We ran r2SCAN on SnO₂ (tin dioxide) (Pbcn, No. 60) and found that its heat of formation is -1.9 eV per atom. In experiments on SnO2 (tetragonal, P42/mnm), the formation enthalpy is -580.7 kJ/mol (298 K).
We ran B3LYP on Cu8Al7VO16 (R-3m) and found that its heat of formation is -2.3 eV per atom.
When La16Si11Sb (P-4) is calculated with r2SCAN, the heat of formation is -0.8 eV per atom.
We ran r2SCAN on Ti2Ge3 (Cmce) and found that its heat of formation is -0.4 eV per atom.
We ran r2SCAN+D4 on NbTeSe (P3m1) (no spin) and found that its heat of formation is -0.7 eV per atom.
When Nd₃S₂Br₅ (Pnma, No. 62) is calculated with r2SCAN+rVV10, the heat of formation is -2.3 eV per atom.
When Li₂ZnGeTe₄ (I4̄, No. 82) is calculated with HSE06+D3, the heat of formation is -0.6 eV per atom.
When Ti₂PtN (Cmcm, No. 63) is calculated with PBEsol, the heat of formation is -1.4 eV per atom.